Simulation summary

| formula | symmetry | functional | remark | ΔH_mix from the I4/mmm end members In and Sn [meV/atom] |
|---|---|---|---|---|
| In3Sn | I4/mmm | revPBE | doubtful: the cell and its end members may not have kept one structure | 4.382 |